First-principles data

An O atom (neighbours Zn at 1.94 Å (which has 4 O), Zn at 1.95 Å (4 O), In at 2.10 Å (5 O), In at 2.38 Å (6 O); 2.38 Å from the defect) at interstitial H (charge 0; as H on metal; nearest metals Zn at 2.0 Å, In at 2.2 Å, Zn at 2.6 Å, In at 2.8 Å and In at 3.1 Å) in amorphous indium gallium zinc oxide with an atomic ratio of In:Ga:Zn = 4:1:1 was studied in r²SCAN (remark: a learned potential made the glass; the structure isn't a minimum in HSE06; this form is never the stable one in HSE06), where its local s spin magnetization inside the PAW sphere equals 0.002 electrons and its α minus β p-electron population in the atom's PAW sphere equals 0.095 electrons. Within r²SCAN+rVV10, Al0.67Sc0.33N in the NaCl (B1) structure containing 2.08% calcium and 2.08% hafnium on the metal sites (unstressed, disorder represented by a single Al30Sc16HfCaN48 quasirandom cell) (remark: this method missed its lab check) is found to have a total energy relative to the wurtzite structure of 107.3 meV per formula unit. Within PBEsol (partly with r²SCAN force constants) + T-matrix and Boltzmann transport, a substitutional manganese impurity at the gallium site in GaN (charge state 0, 4 unpaired spins, defect concentration 1e20 cm⁻³) (remark: the same calculation in r2SCAN missed its lab check; leaves out scattering by the defect's spin or reorientation; from a small supercell, whose images affect the defect strongly; sensitive to a small gap between the defect's levels) is found to have a ⟨τph-def⁻¹⟩ at 1 THz of 0.16 ns⁻¹, a ⟨τph-def⁻¹⟩ at 1.5 THz of 0.81 ns⁻¹, a ⟨τph-def⁻¹⟩ at 2 THz of 2.7 ns⁻¹, a ⟨τph-def⁻¹⟩ at 3 THz of 18 ns⁻¹, a ⟨τph-def⁻¹⟩ at 4 THz of 45 ns⁻¹ and a ⟨τph-def⁻¹⟩ at 6 THz of 27 ns⁻¹. A Si atom (in ClSi; bonded to Cl, and to 3 Rh of the surface) of reacted SiCl2 (split into ClSi (on Rh) and Cl (on Rh)) on bare Rh(111) (coverage 1.01 per nm²) was studied in RPBE ΔSCF on r²SCAN+rVV10 geometries (remark: not checked against measurements; other products may be lower), where its Si 2p3/2 BE shift from Si with 2 bonded Cl neighbors in SiCl2 vapor (WF of the adsorbate-free surface added) equals -4.47 eV. Within r²SCAN+rVV10, the reaction RuO4 → RuO3* + O* at a full inhibitor layer of trimethoxy(phenyl)silane (bound by SiPh(OMe)3 → SiC8H11O2* + CH3O*; 1.1 per nm²), less one molecule per cell, on pristine TiN(100) (slab cell with a surface area of 1.78 nm²) (remark: not checked against measurements; an unconfirmed saddle; other bonds change too) is found to have an energy of the transition state with respect to the separated reactants of -7.43 eV and a ΔE‡ shift of the TS level by the inhibitor (inhibited − uninhibited, best site on each) of -0.45 eV. the aqueous equilibrium [Ce(NH2OH)(H2O)7]³⁺ ⇌ [Ce(NH2O)(H2O)6]²⁺ + H2O + H⁺ (ligand, in any protonation state: hydroxylamine) was studied in PBE0-D3(BJ)/SMD//B3LYP-D4 with no outer waters and a literature proton hydration energy (remark: the same calculation in ωB97M-V/SMD missed its lab check; the method's mean absolute error on like measurements is 4.1 log units), where its pKa (25 °C) equals 5.7. the first transition state in the aqueous cleavage of the Nb-N bond of NbO(OH)2-NHNbO(OH)2 (a cluster model of the oxidised surface of a nitride of Nb) by F⁻ (3 further explicit waters, etchant at 1 mol/L, a path on which the metal first binds the new group; at this point: Nb-F forms) was studied in B3LYP-D4/C-PCM, where its Nb-N bond distance (bond to the leaving group) equals 2.218 Å, its abs(ν_imag) equals 89 cm^-1, its forming Nb–F bond distance equals 3.032 Å and its angle of the bond being formed to the leaving-group bond equals 89 °. Pd vacancy in Pd2Si (space group P-62m) was studied in RPBE + transition-state theory with r²SCAN vibrations (remark: the same calculation in r2SCAN missed its lab check on diffusion in compounds; the vibrations may not be converged with the k-points; the crystal distorts easily, so it may depend on the cell; may be far off, as the crystal is nearly unstable; an unusually small prefactor, for which the harmonic approximation is untested), where its base-10 logarithm of the point-defect diffusivity (cm²/s) at 300 °C for migration within the basal plane equals -12.2.